Crystal, Space group, Theory, Electronic DOS at the Fermi energy [per eV per atom]
monoclinic La6CO3N2, "C2/m, #12", r²SCAN, 0.23